First-principles data

Ru (0001), bare, reaction Ir(MeCp)(chd) → Ir(chd)* + MeCp* (Ir(MeCp)(chd) = (1,3-cyclohexadiene)(methylcyclopentadienyl)iridium), 1.01 nm² supercell / r2SCAN+rVV10 (remark: crowded by its periodic images) / Bader charge of the reacting Ru atom at the transition state: 0.03 e / Bader charge of the reacting Ir atom at the transition state: 0.15 e